Nb2W2STe7 in P3m1, Cl on the S site, substitution level 1/4 | r2SCAN+rVV10 | DOS near E_F (about ±0.4 eV) 0.478 states/eV per atom
ScHfPd4Si2 in Amm2 | SOGGA | DOS near E_F (about ±0.4 eV) 0.465 states/eV per atom
pyrochlore europium hafnate | EV93 | DOS near E_F (about ±0.4 eV) 0.588 states/eV per atom | spin polarization P close to the Fermi level 99.02 % | maximum site-projected spin moment 6.052 μB
Pt9Sn2Sb in P4/mmm | HSE06 | DOS near E_F (about ±0.4 eV) 0.274 states/eV per atom